Calculated properties

W2Al (space group I4/mcm)
functional: r²SCAN
density of states within about 0.2 eV of the Fermi energy: 0.496 states/eV per atom
Drude ħω_p (rms average over x, y and z): 3.976 eV
ħω_p,ab: 3.104 eV
ħω_p,c: 5.307 eV
ρ0λ averaged over transport directions: 15.23 10⁻¹⁶ Ω m²
basal-plane ρλ: 24.23 10⁻¹⁶ Ω m²

ZrTaNbRu3 (space group P4mm)
functional: vdW-DF-C09
remark: doubtful: it includes the strain energy of another functional's geometry
formation energy: -0.37 eV atom⁻¹

Na2SrPbBr6 (space group R3)
functional: r²SCAN
formation energy: -1.86 eV atom⁻¹

BaAu2Ga2 (space group I4/mmm), [001] axis strained uniaxially by +1.5%
functional: PET-OMat-S (machine-learned potential)
remark: without LO-TO splitting
top zone-centre optical mode: 146 cm⁻¹

Cu2HgBr3I (space group P1)
functional: r²SCAN
formation energy: -0.51 eV atom⁻¹

ordered SnSi1.5Ge0.5C2 (space group R3m), under 3 GPa pressure
functional: HSEsol
density of states within about 0.2 eV of the Fermi energy: 0.086 states/eV per atom

InAl6P7 (space group Imm2)
functional: PBEsol
minimum optical phonon frequency ω_min at the Γ point (imaginary modes negative): 61.17 cm⁻¹

copper(II) selenite (space group P-1), under 8 GPa pressure
functional: CHGNet 0.3.0+D3(BJ) (machine-learned potential)
remark: not the ground state
minimum optical phonon frequency ω_min at the Γ point (imaginary modes negative): 67.25 cm⁻¹

CuAuZnGeSe4 (space group I-4)
functional: MS1
remark: doubtful: it includes the strain energy of another functional's geometry
formation energy: -0.24 eV atom⁻¹

Fr2TlInI3Br (space group Pm)
functional: DD-r2SCANH
computed Eg: 3.80 eV

RbCsAg3AuSb2 (space group Cm)
functional: N12
CBM effective mass: 0.28 m_0

Sn2Ge3S2Se3 (space group R3m)
functional: r²SCAN
remark: doubtful
lattice parameter c: 54.56 Å
longest center-to-vertex distance in the Sn coordination polyhedron: 3.396 Å

Hf5Cd (space group P4/mmm)
functional: PBEsol
formation energy: -0.01 eV atom⁻¹

HfNbF6 (space group Fm-3m)
functional: SevenNet-l3i5 (machine-learned potential)
average volume per atom: 18.9 Å3/atom

ScAuGe (space group P6_3mc), [11-20] axis strained uniaxially by +1%
functional: r²SCAN
density of states within about 0.2 eV of the Fermi energy: 0.313 states/eV per atom
strain-induced change in total energy: 0.730 meV per atom
σ_uniaxial (tensile > 0): 1.256 GPa

InGa6P7 (space group Imm2)
functional: r²SCAN
bulk modulus B0: 84 GPa